Simulation summary

formula; space group; system; theory; remark; surface energy [J/m²]
Pt2SeS; P-4m2; (102) face; r2SCAN meta-GGA; may be polar; 0.95
Bi3ScS6; R-3; (21-34) face; r2SCAN+rVV10; -; 0.47
Ca8Ta11SbO38; P2; (111) face; r2SCAN meta-GGA; -; 1.00
NaNi4As3; P4/mmm; (001) face, spin polarisation off; r2SCAN meta-GGA; -; 0.51
Sc2Zr3N4; C2/m; (201) face; r2SCAN meta-GGA; -; 1.90
La8V7WO32; P1; (111) face; DFT (PBEsol); -; 0.46
Dy4Se3; R-3m; (0001) surface; r2SCAN+rVV10; -; 1.23
Ag2ZnSiTe4; I-4; (001) face; r2SCAN meta-GGA; may be polar; 0.42
In3GaBi4; P-43m; (211) face; r2SCAN+rVV10; -; 0.49
Co4Rh; I4/m; (310) surface; r2SCAN meta-GGA; -; 2.34
K4(CO3)2·3H2O; C2/c; (130) face; r2SCAN meta-GGA; -; 0.34
Zr4SiN2; Cmcm; (001) face; DFT (PBEsol); -; 2.17
SrCa3Ti4O12; Pm; (001) surface; r2SCAN meta-GGA; -; 1.20
SbAs3Te6; P21/m; (201) surface; r2SCAN+rVV10; -; 0.21
CaPt3; Pm-3m; (110) face; r2SCAN meta-GGA; -; 1.40
NbP; I41md; (107) face; r2SCAN meta-GGA; -; 2.40